First-principles data

ScSn2NbO6 in R3m, no. 160, wavelength: 1064
functional: at 1064 nm, r2SCAN carried to HSE06's gap by Miller's rule
largest effective NLO coefficient among phase-matching directions at 1064 nm: 8.76 pm/V
phase-matched second-harmonic figure of merit d_eff²/n³ at a fundamental wavelength of 1064 nm: 5.70 pm²/V²
powder SHG coefficient at 1064 nm: 11.09 pm/V
largest nonlinear optical coefficient d at 1064 nm with all waves polarised in the same direction: 14.23 pm/V

LiCrO3F in P63mc, no. 186, wavelength: 1064
functional: at 1064 nm, r2SCAN carried to HSE06's gap by Miller's rule
largest effective NLO coefficient among phase-matching directions at 1064 nm: 0.11 pm/V
phase-matched second-harmonic figure of merit d_eff²/n³ at a fundamental wavelength of 1064 nm: 0.00 pm²/V²
powder SHG coefficient at 1064 nm: 1.46 pm/V
largest nonlinear optical coefficient d at 1064 nm with all waves polarised in the same direction: 3.53 pm/V

AlOF in R3m, no. 160, wavelength: 1064
functional: at 1064 nm, r2SCAN carried to HSE06's gap by Miller's rule
largest effective NLO coefficient among phase-matching directions at 1064 nm: 0.03 pm/V
phase-matched second-harmonic figure of merit d_eff²/n³ at a fundamental wavelength of 1064 nm: 0.00 pm²/V²
powder SHG coefficient at 1064 nm: 0.13 pm/V
largest nonlinear optical coefficient d at 1064 nm with all waves polarised in the same direction: 0.28 pm/V